Computed values

Within r2SCAN meta-GGA, CaH6IrNa (F-43m, No. 216) is found to have a 1D u_rms(Na) at 298 K of 0.119 angstrom, a 1D u_rms(Ca) at 298 K of 0.094 angstrom, a 1D u_rms(Ir) at 298 K of 0.079 angstrom and a 1D u_rms(H) at 298 K of 0.162 angstrom.
Pd2V (Immm, No. 71) was studied in r2SCAN meta-GGA, where its 1D u_rms(V) at 298 K equals 0.072 angstrom and its 1D u_rms(Pd) at 298 K equals 0.068 angstrom.
KNiAsO4 (R-3) was studied in r²SCAN+U, where its 1D u_rms(K) at 298 K equals 0.120 angstrom, its 1D u_rms(Ni) at 298 K equals 0.076 angstrom, its 1D u_rms(As) at 298 K equals 0.071 angstrom and its 1D u_rms(O) at 298 K equals 0.093 angstrom.
ClH2O2Sm (Pnma, No. 62) was studied in r2SCAN meta-GGA, where its 1D u_rms(Sm) at 298 K equals 0.084 angstrom, its 1D u_rms(O) at 298 K equals 0.093 angstrom, its 1D u_rms(H) at 298 K equals 0.165 angstrom and its 1D u_rms(Cl) at 298 K equals 0.114 angstrom.
Within r2SCAN meta-GGA, Cu2Al6O5(BO3)4 (Cm) is found to have a 1D u_rms(Cu) at 298 K of 0.110 angstrom, a 1D u_rms(Al) at 298 K of 0.063 angstrom, a 1D u_rms(B) at 298 K of 0.069 angstrom and a 1D u_rms(O) at 298 K of 0.076 angstrom.
BaMg2O7Si2 (C2/c, No. 15) was studied in r2SCAN meta-GGA, where its 1D u_rms(Ba) at 298 K equals 0.096 angstrom, its 1D u_rms(Mg) at 298 K equals 0.090 angstrom, its 1D u_rms(Si) at 298 K equals 0.074 angstrom and its 1D u_rms(O) at 298 K equals 0.101 angstrom.
Within r2SCAN meta-GGA, Ba2Ge (Pnma, No. 62) is found to have a 1D u_rms(Ba) at 298 K of 0.147 angstrom and a 1D u_rms(Ge) at 298 K of 0.139 angstrom.
Ba5PN5 (C2/m) was studied in r2SCAN meta-GGA, where its 1D u_rms(Ba) at 298 K equals 0.104 angstrom, its 1D u_rms(P) at 298 K equals 0.089 angstrom and its 1D u_rms(N) at 298 K equals 0.111 angstrom.
Dy2CuB8O16 (P21/c) was studied in r2SCAN meta-GGA, where its 1D u_rms(Dy) at 298 K equals 0.067 angstrom, its 1D u_rms(Cu) at 298 K equals 0.075 angstrom, its 1D u_rms(B) at 298 K equals 0.071 angstrom and its 1D u_rms(O) at 298 K equals 0.086 angstrom.
Within r²SCAN+U, CrO8Sr4Ta (Cmmm, No. 65) is found to have a 1D u_rms(Sr) at 298 K of 0.081 angstrom, a 1D u_rms(Cr) at 298 K of 0.055 angstrom, a 1D u_rms(Ta) at 298 K of 0.053 angstrom and a 1D u_rms(O) at 298 K of 0.089 angstrom.
GaLiO6Se2 (I-42d, No. 122) was studied in r2SCAN meta-GGA, where its 1D u_rms(Li) at 298 K equals 0.156 angstrom, its 1D u_rms(Ga) at 298 K equals 0.081 angstrom, its 1D u_rms(Se) at 298 K equals 0.087 angstrom and its 1D u_rms(O) at 298 K equals 0.105 angstrom.
Within r2SCAN meta-GGA, La2Cu2O2TeS (P4mm) is found to have a 1D u_rms(La) at 298 K of 0.078 angstrom, a 1D u_rms(Cu) at 298 K of 0.158 angstrom, a 1D u_rms(O) at 298 K of 0.086 angstrom, a 1D u_rms(Te) at 298 K of 0.100 angstrom and a 1D u_rms(S) at 298 K of 0.110 angstrom.